DFT results

Q: What does ωB97M-V//r²SCAN+rVV10 give for α-cristobalite SiO2(101) with 4.9 Si-CH3 per nm² and adsorbed SiCl4 (coverage 0.61 per nm², intact) (remark: not checked against measurements)?
A: The energy of adsorption, negative when adsorption is favorable is -0.35 eV.